Simulation summary

At the rev-vdW-DF2 level, the reaction Al(C2H5)F2* → Al(C2H5)F* + F* on Al/Ni-terminated NiAl(110) shows an Al-F bond length in the transition state (breaking bond) of 2.45 Å, a rigid-slab imaginary frequency at the first-order saddle point, given as a positive number of 81 1/cm, a net Bader charge of the adsorbate at the transition state of -0.55 e and a ZPE correction to the forward barrier of -0.03 eV.

At the rev-vdW-DF2 level, Al(N(CH<sub>3</sub>)<sub>2</sub>)2F* → Al(N(CH<sub>3</sub>)<sub>2</sub>)2* + F* on the Al/Ir-terminated IrAl(110) surface shows an Al-F bond length in the transition state (breaking bond) of 3.38 Å, a rigid-slab imaginary frequency at the first-order saddle point, given as a positive number of 36 1/cm, a net Bader charge of the adsorbate at the transition state of -0.33 e and a ZPE correction to the forward barrier of -0.05 eV.

According to rev-vdW-DF2, the reaction AlClF* → AlCl* + F* on Al/Rh-terminated RhAl(110) has an Al-F bond length in the transition state (breaking bond) of 2.52 Å, a rigid-slab imaginary frequency at the first-order saddle point, given as a positive number of 141 1/cm, a net Bader charge of the adsorbate at the transition state of 0.03 e and a ZPE correction to the forward barrier of -0.02 eV.

At the rev-vdW-DF2 level, the formation of Al(CH<sub>3</sub>CH(CH<sub>2</sub>)CH<sub>3</sub>)F* and F* from Al(CH<sub>3</sub>CH(CH<sub>2</sub>)CH<sub>3</sub>)F<sub>2</sub>* on the Al<sub>3</sub>Ti(110) surface terminated by aluminum shows an Al-F bond length in the transition state (breaking bond) of 3.10 Å, a rigid-slab imaginary frequency at the first-order saddle point, given as a positive number of 125 1/cm, a net Bader charge of the adsorbate at the transition state of -1.46 e and a ZPE correction to the forward barrier of -0.02 eV.

At the rev-vdW-DF2 level, the reaction Al(N(CH3)2)F* → Al(N(CH3)2)* + F* on Al-terminated Al3Ta(110) shows an Al-F bond length in the transition state (breaking bond) of 3.36 Å, a rigid-slab imaginary frequency at the first-order saddle point, given as a positive number of 97 1/cm, a net Bader charge of the adsorbate at the transition state of -1.17 e and a ZPE correction to the forward barrier of -0.02 eV.

According to rev-vdW-DF2, the reaction AlFI2* → AlI2* + F* on Al-terminated γ-TiAl(110) has an Al-F bond length in the transition state (breaking bond) of 3.20 Å, a rigid-slab imaginary frequency at the first-order saddle point, given as a positive number of 106 1/cm, a net Bader charge of the adsorbate at the transition state of -1.66 e and a ZPE correction to the forward barrier of -0.02 eV.